Simulation summary

With DFT-PBEsol, we obtain for YSc₂GaN₄ (Pmm2) an electron effective mass m* of 0.71 m_0.